r2SCAN meta-GGA run on Ca6Sb2ON (space group Fm-3m) finished: permittivity at 633 nm (ε1) = 3.9, permittivity at 633 nm (ε2) = 1.9
r2SCAN meta-GGA run on Sr2YAu2 (space group P4/mbm) finished: permittivity at 633 nm (ε1) = -9.3, permittivity at 633 nm (ε2) = 12
r2SCAN meta-GGA run on Rh2CrSb (space group I4/mmm) finished: permittivity at 633 nm (ε1) = 0.41, permittivity at 633 nm (ε2) = 32
r2SCAN meta-GGA run on vanadium aluminum carbide MAX phase finished: permittivity at 633 nm (ε1) = 8.8, permittivity at 633 nm (ε2) = 14
r2SCAN meta-GGA run on SrAuSn3 (space group Cmmm) finished: permittivity at 633 nm (ε1) = -3.7, permittivity at 633 nm (ε2) = 20
r2SCAN meta-GGA run on FeRuPtAl (space group F-43m) finished: permittivity at 633 nm (ε1) = 12, permittivity at 633 nm (ε2) = 26
r2SCAN meta-GGA run on NiPt3 (space group R-3m) finished: permittivity at 633 nm (ε1) = -17, permittivity at 633 nm (ε2) = 22
r2SCAN meta-GGA run on La3Rh4In2 (space group C2/m) finished: permittivity at 633 nm (ε1) = 1.2, permittivity at 633 nm (ε2) = 18
r2SCAN meta-GGA run on Mg2PtSn2 (space group P-1) finished: permittivity at 633 nm (ε1) = 3.2, permittivity at 633 nm (ε2) = 19
r2SCAN meta-GGA run on Hf3Co4Zn (space group R-3m) finished: permittivity at 633 nm (ε1) = 9.2, permittivity at 633 nm (ε2) = 18
r2SCAN meta-GGA run on Fe7Zn (space group Fm-3m) finished: permittivity at 633 nm (ε1) = -7.0, permittivity at 633 nm (ε2) = 18
r2SCAN meta-GGA run on Mg4Sc3S8 (space group C2/m) finished: permittivity at 633 nm (ε1) = 5.2, permittivity at 633 nm (ε2) = 0.39
r2SCAN meta-GGA run on Sr3Mg4In2 (space group C2/m) finished: permittivity at 633 nm (ε1) = -8.1, permittivity at 633 nm (ε2) = 9.6
r2SCAN meta-GGA run on ThRhP (space group P6_3/mmc) finished: permittivity at 633 nm (ε1) = 11, permittivity at 633 nm (ε2) = 11
r2SCAN meta-GGA run on V2Co2Rh (space group P4/mbm) finished: permittivity at 633 nm (ε1) = 11, permittivity at 633 nm (ε2) = 46
r2SCAN meta-GGA run on YAu4Sb (space group F-43m) finished: permittivity at 633 nm (ε1) = 7.9, permittivity at 633 nm (ε2) = 34